Simulation summary

## In0.625Ga0.375As0.375Sb0.625/In0.625Al0.3125Ga0.0625Sb heterostructure, pseudomorphic on In0.375Al0.625Sb(001)
HSE06 + SOC results
remark: a layer has next to no gap
conduction-band offset (In0.625Al0.3125Ga0.0625Sb minus In0.625Ga0.375As0.375Sb0.625): 0.730 eV
valence-band offset (In0.625Ga0.375As0.375Sb0.625 minus In0.625Al0.3125Ga0.0625Sb): -0.0203 eV
calculated band gap Eg of In0.625Ga0.375As0.375Sb0.625: -0.0349 eV
calculated band gap Eg of In0.625Al0.3125Ga0.0625Sb: 0.675 eV

## In(101)/CaTiO3(001)
r²SCAN+rVV10 results
interfacial distance: 2.43 Å

## tetragonal IrO2(100)/orthorhombic CaSO4(100)
r²SCAN+rVV10 with HSE06 band edges results
remark: this method failed a lab check: a barrier's change between two metals on one substrate
Schottky barrier height for electrons: 4.99 eV
Schottky barrier height for holes: 3.22 eV

## tetragonal ZrO2(001)/tetragonal Ba2ZrO4(001)
r²SCAN+rVV10 with HSE06 band edges results
valence-band offset (ZrO2 minus Ba2ZrO4): -0.770 eV
conduction-band offset (ZrO2 minus Ba2ZrO4): 0.312 eV